First-principles data

## LaYCu4Si4 (space group Cmmm)
rev-vdW-DF2 results
remark: doubtful: it includes the strain energy of another functional's geometry
energy of mixing from YCu2Si2 and LaCu2Si2 in the I4/mmm structure: 9.390 meV/atom